First-principles data

NaCa2LaTi4O12 [P-42m] by GGA-PBE -> mass per unit volume 4.469 g/cc, average distance from each atom to its closest neighbor 2.065 Å, lattice parameter a 5.442 Å, lattice parameter c 7.849 Å, average distance from the Ca site to the atoms in its nearest-neighbour shell 2.887 Å